We ran LDA on the (11-20) surface of CdHgAsI [R3m] (4.4 Å film) and found that its CBM depth below vacuum is 3.50 eV.

We ran HSE06@PBE on a (100)-oriented Al<sub>2</sub>GaAs<sub>3</sub> surface [I-4m2] (slab thickness = 6.0 Å) and found that its CBM depth below vacuum is 4.77 eV.

We ran GGA-PBE on a (10-10)-oriented wurtzite cadmium sulphide surface [P6<sub>3</sub>mc] (slab thickness = 10.9 Å) and found that its surface formation energy is 0.32 J m⁻².

When a (100)-oriented Co<sub>2</sub>W<sub>2</sub>CSe surface [Pmn2<sub>1</sub>] (slab thickness = 7.6 Å) is calculated with GGA-PBEsol, the vacuum work function is 4.76 eV.